First-principles data

WSi2, [001] step on the (110) surface, C11b type, unreconstructed, single-layer step, derived from a (320) vicinal slab, terrace width 11.3 Å | DFT (PBEsol) (remark: such dipoles came out smaller than the few measured ones) | step dipole moment per period (positive if it lowers the work function): -0.396 D
Co [P6_3/mmc], [0001] step on the (10-10) surface, one-layer step derived from non-reconstructed vicinal (2-1-10), 3.7 Å terraces capped by a narrowly spaced plane pair, second most energetically favorable edge termination at the PBEsol level, its lowest-coordination site being Co with 5 nearest neighbors | DFT (PBEsol) (remark: such dipoles came out smaller than the few measured ones) | step dipole moment per period (positive if it lowers the work function): 0.312 D